Computed values

When a neutral vacancy on the sulfur sublattice (V_S) (site 6 of 8) in tantalum tungsten molybdenum sulfide (TaW2MoS8) (space group P1) (24-atom supercell, referenced to the pure elements) is calculated with HSE06+D3(BJ) (remark: doubtful: it includes the strain energy of another functional's geometry), the defect formation enthalpy ΔHf is 3.51 eV.
When a neutral O interstitial in Hf5Si4 (space group P-31m) (54-atom cell, Si-rich) is calculated with TPSS (remark: doubtful: it includes the strain energy of another functional's geometry), the defect formation enthalpy ΔHf is -2.36 eV.
We ran HSE06 on a neutral vacancy on the nitrogen sublattice (V_N) in hafnium manganese nitride (Hf3MnN) (space group Cmcm) (30-atom supercell, referenced to the pure elements) (remark: doubtful: it includes the strain energy of another functional's geometry) and found that its defect formation enthalpy ΔHf is 3.59 eV.
We ran PBEsol on a neutral scandium antisite on the platinum site (Sc_Pt) in Sc-Pt-Pd compound Sc5PtPd2 (space group Fmmm) (32-atom supercell, referenced to the pure elements) (remark: doubtful: it relaxed to a cell whose proportions differ from the given one's by over 8%) and found that its defect formation enthalpy ΔHf is 3.32 eV.
When a neutral vacancy on the scandium sublattice (V_Sc) (next to 3 Se and 3 Te) in ScSbSe2Te (space group P1) (40-atom supercell, referenced to the pure elements) is calculated with r2SCAN+rVV10, the defect formation enthalpy ΔHf is 5.45 eV.
When a neutral In interstitial in In5NP2As2 (space group Cm) (30-atom cell, from the pure elements) is calculated with PET-OMat-S (machine-learned potential), the defect formation enthalpy ΔHf is 1.89 eV.
We ran optB88-vdW on a neutral silver antisite on the gold site (Ag_Au) in sylvanite AuAgTe4 (24-atom supercell, referenced to the pure elements) (remark: doubtful: it includes the strain energy of another functional's geometry) and found that its defect formation enthalpy ΔHf is 0.26 eV.
We ran r²SCAN on a neutral vacancy on the copper sublattice (V_Cu) in Pt-Cu-Al compound PtCuAl6 (space group Pmmm) (32-atom supercell, referenced to the pure elements) and found that its defect formation enthalpy ΔHf is 0.73 eV.